First-principles data

## ordered Sn₀.₅Ge₀.₅Se₂, two-dimensional structure, -1.2% in-plane biaxial strain
HSEsol results
remark: doubtful: the step to a band edge, which was taken from another method's bands, may not hold here
calculated band-gap energy: 0.79 eV

## InGaAlN₃ (Cm), uniaxial strain ∥ [100]: -2.4%
GGA-PBE results
unit-cell parameter a: 11.94 Å
lattice parameter b: 3.306 Å
lattice parameter c: 7.861 Å
volumetric mass density: 5.608 g/cm³
average distance from each atom to its closest neighbor: 1.954 Å
d_min(Al–first shell): 1.884 Å

## MgCuPI (P4/mmm)
GGA-PBE results
remark: doubtful: the cell is unstable against strain in DFT
single-crystal elastic constant C11: 65.46 GPa
single-crystal elastic constant C12: 99.47 GPa
single-crystal elastic constant C13: 20.32 GPa
single-crystal elastic constant C33: 110.5 GPa
single-crystal elastic constant C44: 15.69 GPa

## Mg3In3Si2 (Pm), -1.2% biaxial strain in the (001) plane
GGA-PBE results
unit-cell parameter a: 6.675 Å
lattice parameter b: 4.201 Å
lattice parameter c: 6.802 Å
volumetric mass density: 4.323 g/cm³
average distance from each atom to its closest neighbor: 2.756 Å
d_min(In–first shell): 2.707 Å